Simulation summary

monoclinic Mg3NiF8 (P2/m, No. 10) was studied in WC, where its largest local spin magnetic moment μ_spin equals 1.711 Bohr magnetons.